First-principles data

At the r2SCAN+rVV10 level, the reaction Se-Se + HBr → Se-Br + H-Se of one molecule with one Se-Se bond in non-crystalline GeSe$_2$ (at one 2.41 Å bond picked for a low transition state, with the attacked Se bonded to 1 Ge and 1 Se, and the leaving Se to 1 Ge and 1 Se at an angle of 86° to the bond) (remark: not checked against measurements; a learned potential made the glass) shows a pre-reactive complex energy relative to the separated reactants (free molecule and empty glass) of -0.31 eV. At the r2SCAN+rVV10 level, the reaction B-N + CH3OH → B-OCH3 + H-N of one molecule with one B-N bond in SiBCN glass (H atomic fraction 8%, model stoichiometry Si$_{28}$B$_{24}$N$_{54}$C$_8$H$_{10}$) (selected typical bond: 1.51 Å, target B coordination: 2 N and 1 C, leaving N coordination: 1 B and 2 Si, angles to the bond at that N: 124°, 140°) (remark: not checked against measurements; the glass is a bond-switching model; this glass's gap and easiest reactions may be those of defects) shows a pre-reactive complex energy relative to the separated reactants (free molecule and empty glass) of -0.68 eV.